compound, space group, system, functional, remark, result
gas-phase reaction ScCl2(NH2) → ScCl2 + NH2, -, -, CCSD(T)//PBE0-D3(BJ), not checked against measurements, ΔH_diss(298 K) of the bond 431.2 kJ/mol
4H-SiC, -, "Mo-on-Si substitution (Mo_Si), at the k site of Si, total magnetic moment 1 μ_B for q = +1 and 2 μ_B for q = 0", r²SCAN, "such barriers missed their lab check, and real ones can be far lower", "ΔEb for electron capture, q = +1 (classical, from potential energy curves along the configuration coordinate) 1.90 eV; electron capture barrier from Marcus theory (initial charge state +1) 1.65 eV; Marcus barrier for hole capture in charge state 0 0.27 eV"
gas-phase reaction CrO2I2 → CrO2I + I, -, -, r²SCAN-D4//PBE0-D3(BJ), -, ΔH_diss(298 K) of the bond 210.2 kJ/mol
clean W(110), -, "(cyclopentadienyl)tris(dimethylamido)hafnium adsorbed on a full inhibitor layer of benzenethiol (bound by PhSH → C6H5* + S* + ½ H2; 2.0 per nm²), cell footprint 1.48 nm², gas pressure set to 10 Pa", transition-state theory on optB88-vdW//r²SCAN+rVV10, not checked against measurements; with estimated vibrations, "log10 of the equilibrium fractional coverage by the intact molecule at 250 °C, ignoring reactions -4.9"
gaseous Mo(C6H6)(CO)3, -, name: (benzene)tricarbonylmolybdenum, r²SCAN-D4//ωB97X-D3(BJ), not checked against measurements, vertical ionization energy 7.65 eV; adiabatic IE 7.35 eV; adiabatic electron affinity EA_ad 0.60 eV; VDE (anion) 1.12 eV
"TiO2(101) (anatase, clean surface)", -, "ordered monolayer of the phosphonic acid C11H25O3P (R-PO(OH)2 → RPO3H* + H*, R = undecyl, H* on a surface anion), molecular coverage 5.17 nm⁻², 2 per periodic cell", BEEF-vdW on rev-vdW-DF2 geometries, "this kind of calculation missed its lab check; such changes were mostly too negative; protons moved, so the layer isn't quite the equation's product", "vacuum level shift ΔE_vac on coating, excluding band bending -1.40 eV"
amorphous InGaZnO4 quenched at 3 K/ps, -, "O atom (bonded to 3 In and 1 Ga; 2.60 Å from the defect) at an O vacancy holding one H (charge +1; as H on metal; the missing O was bonded to 2 In, 1 Ga and 1 Zn; nearest metals In at 2.1 Å, Zn at 2.2 Å, Ga at 2.2 Å, In at 2.8 Å and Ga at 3.3 Å)", r²SCAN, "not checked against measurements; a learned potential made the glass; includes a lasting rearrangement of the glass; without the cell's charged background, about 0.2 eV higher per unit of positive charge; with the core hole its sign may differ", "ΔEB(O 1s, initial state) with respect to the pristine-film O average 0.58 eV; ΔEB(O 1s, initial state) with respect to the same site in the defect-free cell 0.17 eV"
clean RuAl(110), -, "surface Ru atom (bonded to 6 Al and 4 Ru, and to N of the adsorbate; 0.2 Å above the adsorbate-free surface's top heavy atom) beside reacted SiH(NMe2)3 (split into C6H18N3Si (on Ru) and H (on Ru)), 1.00 nm⁻² coverage", RPBE ΔSCF on r²SCAN+rVV10 geometries, "its lab check passed, but had no case like this; its calibration, in a metal, may not carry over; other products may be lower", Ru 3d5/2 core-level binding energy relative to EF (calibrated against one experimental peak) 278.92 eV
tungstenite (WS2), P6_3/mmc, Cl-on-S substitution (Cl_S), r²SCAN+rVV10 with HSE06 band edges, this method missed its lab check, most positive stable charge 1 e
the reaction Ni(CH2CHCH2)(Cp)* + O* → Ni(CH2CHCH)(Cp)* + OH* on Ni(111), -, -, r²SCAN+rVV10//rev-vdW-DF2, the same calculation in rev-vdW-DF2 missed its lab check, ΔE‡ from the separately adsorbed reactants 0.87 eV
"monoclinic (P21/c) ZrO2 with La on 6.25% of the cation sites, Si on 3.12% of the cation sites and compensating vacancies on 1.56% of the O sites", -, "stress-free, one quasi-random Zr29La2SiO63 cell", r²SCAN, -, "average clamped static dielectric constant 20.8; minimum principal static dielectric constant (clamped, constant strain) 17.6; intermediate principal component of the static permittivity tensor (clamped) 21.2; largest principal static εr at constant strain 23.7"
amorphous In-Ga-Zn-O (In:Ga:Zn = 4:1:1), -, "O atom (bonded to 3 In at 2.13 to 2.20 Å), pristine, quenched model 4", LAK on r²SCAN geometries, such values missed their lab check; a learned potential made the glass, ¹⁷O quadrupole coupling constant (C_Q) 1.75 MHz
decomposition of surface-bound SiH3SiH2SiH2 to surface-bound SiH2SiH2 and SiH3 on silicon-terminated TaSi2(10-12), -, -, harmonic transition-state theory on rev-vdW-DF2, this method missed its lab check on barriers, log10 kf(200 °C) in s⁻¹ 10.1; log10 kf(300 °C) in s⁻¹ 10.6; log10 kf(400 °C) in s⁻¹ 10.9
"Mo(110), with half a layer of O in threefold hollows (2×1)", -, "Si atom (bonded to 2 C and 2 N, and to O of the surface) of intact adsorbed SiMe2(NMe2)2, coverage 0.89 per nm²", RPBE ΔSCF on r²SCAN+rVV10 geometries, not checked against measurements, "core-level Si 2p3/2 binding-energy shift (relative to Si bonded to 2 N and 2 C in gaseous SiMe2(NMe2)2, after adding the adsorbate-free surface's work function) 0.34 eV"
"m-HfO2 (-101) slab in vacuum (P21/c, 8 cation layers)", -, with 3 adsorbed HCl per face in a 35 Å² surface unit cell, PBEsol on r²SCAN+rVV10 geometries, not checked against measurements; some molecules are loosely bound and turn easily; sensitive to the arrangement of H, absolute electrostatic potential energy difference between the vacuum regions on either side of the slab 0.00 eV
tantalum nitride TaN, P-6m2, "free-standing 0.72 nm thick (0001) film, 5-atomic-layer slab, Ta termination on both surfaces, ordered Cl overlayer adsorbed on the upper one at a coverage of 6.7 atoms/nm²", PBEsol + non-self-consistent spin-orbit coupling on rescaled r²SCAN geometries, a slightly lower magnetic state may exist, Fermi-level DOS normalized per conductor atom 0.373 states/(eV atom)